Calculations on NpBr$_2$Cl$_3$ (space group Imm2) with r²SCAN+rVV10 yield a largest sphere-integrated spin magnetic moment of 2.22 μ_B. Calculations on La$_2$CuPtO$_6$ (space group P2$_1$/m) with r²SCAN+U yield a largest sphere-integrated spin magnetic moment of 0.61 μ_B, an average spin splitting in the highest 1 eV of occupied states of 0.013 eV, an avg. spin splitting (CBM to CBM + 1 eV) of 0.004 eV and a ΔE (lowest non-altermagnetic order minus lowest altermagnetic order) of -0.2 meV per magnetic atom. With r²SCAN, we obtain for MnAl$_3$ (space group Pmmn) a largest sphere-integrated spin magnetic moment of 2.80 μ_B. Calculations on NbVTe$_4$ (space group P2/m) with r²SCAN+rVV10 yield a largest sphere-integrated spin magnetic moment of 1.77 μ_B.